Calculated properties

HSE run on VHf4N4 in I4/m, (110) surface, film thickness 9.8 Å finished: computed band gap = 0.0 eV
SevenNet-0+D3(BJ) (machine-learned potential) run on Zn2SeTe in P3m1, Cl substituting for Te (site 3 of 4), 1 in 12 finished: substitution energy = -0.6 eV
r²SCAN run on RuSc2Mg3 in P4/mmm, Li substitutional on Mg (next to 12 Mg), 1 of 27 replaced finished: substitution energy = 0.0 eV
BEEF-vdW run on HgNa2F4 in C2/m, (010) surface, film thickness 5.1 Å (remark: doubtful: it includes the strain energy of another functional's geometry) finished: specific surface energy = 0.5 J/m^2
r²SCAN run on Zr3W3Al2C4 in P-3m1, V substituting for Zr (6-fold site), 1 in 12 finished: a-axis lattice constant = 3.126 Å, cell length c = 19.26 Å, ⟨d⟩ from the doped site to its 6 NNs = 2.216 Å, volume change per atom = -1.183 %
HSE12s run on AlGa4In2Sb7 in Imm2 finished: computed largest eigenvalue gap in the neighborhood of the Fermi level = 0.696 eV, computed HOMO-LUMO gap = 0.696 eV
PET-OMat-S+D3(BJ) (machine-learned potential) run on Cs2Sb in Pnma, neutral Sb monovacancy (11-fold site), cesium-rich, 48 atoms/cell finished: E_f = 0.2 eV
HSE run on Ag6SiSO8 in I41/amd finished: formation energy from the elements = -1.0 eV per atom
rMS-RPBEl run on HfPd3 in Pm-3m, Zr substituting for Hf, 1 in 8 (remark: doubtful: the average over energy may be far from the value at the Fermi level itself, and can even change the other way) finished: density of electronic states g(E) within roughly 0.4 eV on either side of the Fermi level = 0.480 states/eV per atom
LDA run on Sc4AsTe3 in I4/mmm, (100) surface, film thickness 8.5 Å finished: workfunction = 3.6 eV
PBEsol+D3(BJ) run on Cu3CdMgSi in P63mc (remark: doubtful) finished: density of electronic states g(E) within roughly 0.4 eV on either side of the Fermi level = 0.228 states/eV per atom
HSE run on Ta3B2 in P4/mbm, (101) surface, film thickness 8.7 Å finished: workfunction = 3.9 eV
LDA (VWN) run on SnGa2Pt7 in I4/mmm, (100) surface, film thickness 6.1 Å (remark: doubtful: it includes the strain energy of another functional's geometry) finished: specific surface energy = 1.9 J/m^2
PET-OMat-S (machine-learned potential) run on NiCoZr2Ge2 in Pmc21 finished: cell volume per atom = 16 Å³/atom
r²SCAN run on AgGaOS in P21/c, (001) surface, 11.6 Å film finished: ⟨d_NN⟩ = 2.056 Å, geometric slab thickness excluding atomic radii = 11.09 Å, shortest nearest-neighbor distance = 1.733 Å
r²SCAN run on LaMg4Ca3 in P4/mmm, (110) surface, film thickness 13.8 Å finished: specific surface energy = 0.7 J/m^2
HSE run on Pt2K2RbCsTe4 in C2 finished: formation energy from the elements = -1.0 eV per atom
LDA run on Cu2SnBr6, neutral Cu-on-Sn antisite in a sheet, 36-atom cell (remark: doubtful) finished: workfunction = 6.3 eV
HSE run on Hf4BiAsP2 in P-6m2, (11-20) surface, 9.3 Å film (remark: doubtful: it includes the strain energy of another functional's geometry) finished: specific surface energy = 1.7 J/m^2
PET-MAD-S 1.6+D3(BJ) (machine-learned potential) run on RbCsI2Cl12 in R-3m finished: elastic Debye temperature θ_D = 161.8 K
GGA-PBEsol run on TaMg2N3 in Cmc21, (100) surface, film thickness 10.1 Å finished: specific surface energy = 1.3 J/m^2
MS0 run on Sn2Zn3Pt2 in P63/mmc, neutral interstitial Zn, calculated in a cell of 42 atoms finished: density of electronic states g(E) within roughly 0.4 eV on either side of the Fermi level = 0.243 states/eV per atom
LDA run on AlGa2P3 in P3m1, neutral Ga-on-P antisite defect (site 1 of 6), calculated in a cell of 36 atoms finished: total spin magnetic moment of the cell = 0.000 μ_B, maximum local spin moment = 0.000 μ_B
HSE run on Zn2Cd3S5 in Imm2, (100) surface, film thickness 7.9 Å finished: computed band gap = 2.9 eV
GGA-PBEsol run on NiSrSi2 in R3m, neutral H at an interstitial site, calculated in a cell of 32 atoms finished: density of electronic states g(E) within roughly 0.4 eV on either side of the Fermi level = 0.322 states/eV per atom
r²SCAN run on AlIn4Sb5 in I-4m2 finished: harmonic average of the effective mass of holes over crystal directions = 0.064 m_0
GGA-PBEsol run on La4GeSb in P21/m, (100) surface, film thickness 12.2 Å finished: density of electronic states g(E) within roughly 0.2 eV on either side of the Fermi level = 0.997 states/eV per atom
GGA-PBEsol run on BiInSe2 in R-3m, (10-10) surface, film thickness 6.1 Å finished: ionisation energy = 4.7 eV
r2SCAN+SOC run on Ni2Pd5 in I4/mmm, (100) surface, film thickness 4.0 Å finished: density of electronic states g(E) within roughly 0.2 eV on either side of the Fermi level = 1.077 states/eV per atom, maximum local spin moment = 0.999 μ_B, maximum magnitude of the site-projected orbital moment = 0.064 μ_B
GGA-PBEsol run on PdIrNb2Si2 in Pmc21, Zn substitutional on Si (site 1 of 2), 1 of 8 replaced finished: density of electronic states g(E) within roughly 0.4 eV on either side of the Fermi level = 0.466 states/eV per atom
r2SCAN+SOC run on Sn8InCuAu6 in P-3m1 (remark: doubtful) finished: density of electronic states g(E) within roughly 0.4 eV on either side of the Fermi level = 0.328 states/eV per atom
r²SCAN run on Ag2IrY3 in P-3m1, (10-10) surface, film thickness 17.1 Å finished: ⟨d_NN⟩ = 2.965 Å, geometric slab thickness excluding atomic radii = 15.68 Å, shortest nearest-neighbor distance = 2.836 Å